At the LDA + Landauer transport level, manganese on the Al sublattice at the Σ5 (310)[001] symmetric tilt grain boundary in L1₂-ordered Al₃Sc (0.95 solute atoms per nm²) (remark: the same calculation in r2SCAN missed its lab check on pure metals' clean boundaries; what a magnetic solute adds depends strongly on the functional; may not be converged) shows a change in specific resistance relative to the clean grain boundary of 0.080 fΩ m², a RA of 1.85 fΩ m², a 1 − T̄ (T̄ = mean electron transmission probability) of 51.7 % and a Landauer G/A of 0.2799 ×10¹⁵ S/m².
At the r²SCAN + Landauer transport level, Al solute at the Rh Σ5(310)[001] STGB (fcc) (substituting for Rh, 1.09 solute atoms per nm²) (remark: this method missed its lab check on pure metals' clean boundaries; may not be converged) shows a change in specific resistance relative to the clean grain boundary of 0.022 fΩ m², a RA of 0.546 fΩ m², a 1 − T̄ (T̄ = mean electron transmission probability) of 56.4 % and a Landauer G/A of 1.032 ×10¹⁵ S/m².
At the r²SCAN + Landauer transport level, Mo substituting for Ni at the Σ3 (112)[1-10] symmetric tilt grain boundary in CsCl-type NiAl (4.98 solute atoms per nm²) (remark: this method missed its lab check on pure metals' clean boundaries; may not be converged) shows a change in specific resistance relative to the clean grain boundary of 0.819 fΩ m², a RA of 1.11 fΩ m², a 1 − T̄ (T̄ = mean electron transmission probability) of 53.7 % and a Landauer G/A of 0.4843 ×10¹⁵ S/m².
At the PBEsol + Landauer transport level, Ta solute at the Σ7(0001) twist GB in hcp Ru (substituting for Ru, 2.26 solute atoms per nm²) (remark: the same calculation in r2SCAN missed its lab check on pure metals' clean boundaries; the solute changed the boundary's structure; may not be converged) shows a change in specific resistance relative to the clean grain boundary of 0.078 fΩ m², a RA of 0.703 fΩ m², a 1 − T̄ (T̄ = mean electron transmission probability) of 54.1 % and a Landauer G/A of 0.7694 ×10¹⁵ S/m².
According to LAK + Landauer transport, Ni substituting for Al at the Σ3 (112)[1-10] symmetric tilt grain boundary in CsCl-type RuAl (2.29 solute atoms per nm²) (remark: the same calculation in r2SCAN missed its lab check on pure metals' clean boundaries; a lower, rearranged form isn't counted; may not be converged) has a change in specific resistance relative to the clean grain boundary of 0.284 fΩ m², a RA of 0.981 fΩ m², a 1 − T̄ (T̄ = mean electron transmission probability) of 57.2 % and a Landauer G/A of 0.5835 ×10¹⁵ S/m².
According to PBEsol + Landauer transport, zinc at the Σ3 (111) coherent twin boundary with a [11̄0] tilt axis in fcc copper (substituting for Cu, 1.51 solute atoms per nm²) (remark: the same calculation in r2SCAN missed its lab check on pure metals' clean boundaries; the solute hardly binds there; the solute's site lies off the boundary plane; may not be converged) has a change in specific resistance relative to the clean grain boundary of -0.006 fΩ m², a RA of 0.0207 fΩ m², a 1 − T̄ (T̄ = mean electron transmission probability) of 2.25 % and a Landauer G/A of 1.089 ×10¹⁵ S/m².
At the r²SCAN + Landauer transport level, S at the Σ13 (431)[-111] symmetric tilt grain boundary in bcc Mo (interstitial, 3.95 solute atoms per nm²) (remark: this method missed its lab check on pure metals' clean boundaries; may not be converged) shows a change in specific resistance relative to the clean grain boundary of 0.163 fΩ m², a RA of 0.974 fΩ m², a 1 − T̄ (T̄ = mean electron transmission probability) of 53.5 % and a Landauer G/A of 0.5496 ×10¹⁵ S/m².
At the PBEsol + Landauer transport level, O at the [11̄0]-tilt Σ11 (113) symmetric grain boundary in fcc Ir (substituting for Ir, 2.72 solute atoms per nm²) (remark: the same calculation in r2SCAN missed its lab check on pure metals' clean boundaries) shows a change in specific resistance relative to the clean grain boundary of 0.178 fΩ m², a RA of 0.459 fΩ m², a 1 − T̄ (T̄ = mean electron transmission probability) of 48.5 % and a Landauer G/A of 1.056 ×10¹⁵ S/m².
At the r²SCAN + Landauer transport level, S at the asymmetric 61.9° grain boundary (1 -5 5)/(-7 -1 1) (Σ17) in fluorite CoSi2 (lowest arrangement found, 3.96 solute atoms per nm²) (remark: this method missed its lab check on pure metals' clean boundaries; the solute changed the boundary's structure; may not be converged) shows a change in specific resistance relative to the clean grain boundary of -0.17 fΩ m², a RA of 2.80 fΩ m², an average reflection probability R for electrons incident from the (1 5̄ 5) grain of 69.2 %, an average reflection probability R for electrons incident from the (7̄ 1̄ 1) grain of 68.8 % and a Landauer G/A of 0.2469 ×10¹⁵ S/m².
According to PBEsol + Landauer transport, P replacing Ti at the (011) twin boundary of C54-type TiSi₂ (3.53 solute atoms per nm², with a the shortest axis and c the longest) (remark: the same calculation in r2SCAN missed its lab check on pure metals' clean boundaries; may not be converged) has a change in specific resistance relative to the clean grain boundary of 1.23 fΩ m², a RA of 2.02 fΩ m², a 1 − T̄ (T̄ = mean electron transmission probability) of 55.2 % and a Landauer G/A of 0.2736 ×10¹⁵ S/m².
At the LAK + Landauer transport level, interstitial F solute at the (011) twin interface in NiSi with the MnP structure (3.01 solute atoms per nm²) (remark: the same calculation in r2SCAN missed its lab check on pure metals' clean boundaries; may not be converged) shows a change in specific resistance relative to the clean grain boundary of 1.24 fΩ m², a RA of 3.12 fΩ m², a 1 − T̄ (T̄ = mean electron transmission probability) of 63.6 % and a Landauer G/A of 0.2037 ×10¹⁵ S/m².
According to r²SCAN + Landauer transport, N at the 52.2° Σ75 (3 4̄ 0)/(2 1̄1 10) asymmetric GB in bcc W (lowest arrangement found, 2.66 solute atoms per nm²) (remark: this method missed its lab check on pure metals' clean boundaries) has a change in specific resistance relative to the clean grain boundary of 0.11 fΩ m², a RA of 1.74 fΩ m², an average reflection probability R for electrons incident from the (3 4̄ 0) grain of 58.4 %, an average reflection probability R for electrons incident from the (2 1̄1 10) grain of 58.8 % and a Landauer G/A of 0.3374 ×10¹⁵ S/m².
According to r²SCAN + Landauer transport, Al substituting for Cu at the (101)[010] symmetric tilt grain boundary in θ-CuAl₂ (1.08 solute atoms per nm²) (remark: this method missed its lab check on pure metals' clean boundaries; a lower structure of the clean boundary exists; the solute hardly binds there; the solute's site lies off the boundary plane; may not be converged) has a change in specific resistance relative to the clean grain boundary of 0.034 fΩ m², a RA of 0.703 fΩ m², a 1 − T̄ (T̄ = mean electron transmission probability) of 40.7 % and a Landauer G/A of 0.5789 ×10¹⁵ S/m².